Calculated properties

subsurface C interstitial in Rh(111), C areal density 1.8 nm⁻², energetically preferred site in the top 2.15 Å of the solid by rev-vdW-DF2 => vertical position of C above the clean surface's outermost atoms -0.89 angstrom, shortest C–Rh distance 1.97 angstrom, Bader charge on C -0.48 e